compound, symmetry, case, method, result, lab value
TaMoB2, "C2, monoclinic", -, r2SCAN, lattice constant a 3.226 Å; lattice parameter b 8.557 Å; c lattice constant 3.117 Å; calculated density 11.53 g/cm^3; mean NN distance 2.111 Å; average distance from Mo to its 7 nearest neighbors 2.387 Å, -
AuCu4In, "F-43m, cubic", -, r2SCAN, lattice constant a 6.957 Å; calculated density 11.16 g/cm^3; mean NN distance 2.600 Å, -
Ba2ZnF6, "P-3m1, trigonal", -1.5% [0001] uniaxial strain, r2SCAN, lattice constant a 5.817 Å; c lattice constant 4.431 Å; calculated density 5.807 g/cm^3; mean NN distance 2.184 Å; shortest center-to-vertex distance in the Ba coordination polyhedron 2.733 Å; longest Ba–X distance (X = first-shell neighbor) 2.913 Å, -
CdSbO2Cl, P21/m, -, r2SCAN, lattice constant a 6.164 Å; lattice parameter b 3.975 Å; c lattice constant 7.629 Å; calculated density 5.519 g/cm^3; mean NN distance 2.184 Å; cell angle beta (conventional cell) 103.8 deg, -
Ga2O3, Pbcn, +2% uniaxial strain along [001], HSE06, lattice constant a 7.281 Å; lattice parameter b 4.984 Å; c lattice constant 5.207 Å; calculated density 6.588 g/cm^3; mean NN distance 1.939 Å; shortest center-to-vertex distance in the O coordination polyhedron 1.938 Å, "unstrained Ga2O3 (alpha, R-3c): density 6.44 g/cm³"
bixbyite indium oxide, "Ia-3, cubic", -, r2SCAN, lattice constant a 10.16 Å; calculated density 7.037 g/cm^3; mean NN distance 2.140 Å; shortest center-to-vertex distance in the O coordination polyhedron 2.136 Å; longest O–X distance (X = first-shell neighbor) 2.228 Å, "a = 10.118 Å (bulk), density 7.17 g/cm³ (cubic bixbyite, 298 K)"
anti-CdI2-type tantalum hemicarbide, -, -, r2SCAN, lattice constant a 3.111 Å; c lattice constant 4.942 Å; calculated density 14.99 g/cm^3; mean NN distance 2.189 Å, "a = 3.091 Å (α, hexagonal), density 15.1 g/cm³ (298 K)"
SnSb2S2Te2, "R3m, rhombohedral", -, r2SCAN+rVV10, lattice constant a 4.139 Å; c lattice constant 40.04 Å; calculated density 5.715 g/cm^3; mean NN distance 2.875 Å, -
ordered InP0.6Sb0.4, "I-4m2, tetragonal", -, r2SCAN, lattice constant a 4.366 Å; c lattice constant 30.71 Å; calculated density 5.166 g/cm^3; mean NN distance 2.652 Å, -
B4PAsSb2, "Amm2, orthorhombic", under biaxial strain of -1.5% in the (010) plane, r2SCAN, lattice constant a 3.446 Å; lattice parameter b 7.030 Å; c lattice constant 9.830 Å; calculated density 5.476 g/cm^3; mean NN distance 2.072 Å; shortest center-to-vertex distance in the Sb coordination polyhedron 2.196 Å, -
weberite-type La3TaO7, "Cmcm, orthorhombic", +1% [100] uniaxial strain, r2SCAN, lattice constant a 11.31 Å; lattice parameter b 7.547 Å; c lattice constant 7.750 Å; calculated density 7.125 g/cm^3; mean NN distance 2.162 Å; shortest center-to-vertex distance in the Ta coordination polyhedron 1.995 Å, -
Sc3Co2Ga, P4/mmm, -, PBEsol, lattice constant a 3.137 Å; c lattice constant 9.645 Å; calculated density 5.641 g/cm^3; mean NN distance 2.696 Å, -
BiSb3Se6, "Pm, monoclinic", -, r2SCAN+D3(BJ), lattice constant a 7.060 Å; lattice parameter b 4.050 Å; c lattice constant 9.980 Å; calculated density 6.274 g/cm^3; mean NN distance 2.778 Å; cell angle beta (conventional cell) 103.6 deg, -
ZrTi5N6, "P-3m1, trigonal", -, r2SCAN, lattice constant a 3.036 Å; c lattice constant 14.88 Å; calculated density 5.793 g/cm^3; mean NN distance 2.135 Å, -
BaRh2Sn, "R-3m, rhombohedral", +1.5% [0001] uniaxial strain, r2SCAN, lattice constant a 4.567 Å; c lattice constant 17.02 Å; calculated density 7.481 g/cm^3; mean NN distance 2.796 Å; shortest center-to-vertex distance in the Ba coordination polyhedron 3.200 Å; longest Ba–X distance (X = first-shell neighbor) 3.200 Å, -
SnSi7, Pmm2, at 0.5 GPa, r2SCAN, lattice constant a 3.930 Å; lattice parameter b 7.877 Å; c lattice constant 5.568 Å; calculated density 3.038 g/cm^3; mean NN distance 2.377 Å; shortest center-to-vertex distance in the Sn coordination polyhedron 2.534 Å, -